Calculated properties

Formula & Theory & Remark & Nearest-neighbor distance from adsorbate Ta to surface Ta [Å] & Minimum adsorbate–surface Ta–Al distance [Å] & Minimum adsorbate–surface C–Al distance [Å] & Minimum adsorbate–surface Cl–Al distance [Å] & Longest Ta–C bond in the adsorbed species [Å] & Longest C-C bond length in the adsorbate [Å] \\
\hline
Ta(CH3CH(CH2)CH3)(CH3)3Cl adsorbed on Al-terminated Al3Ta(110) & rev-vdW-DF2 & some starts fell apart, so it may be short-lived & 2.79 & 2.84 & 2.12 & 2.31 & 2.55 & 1.56 \\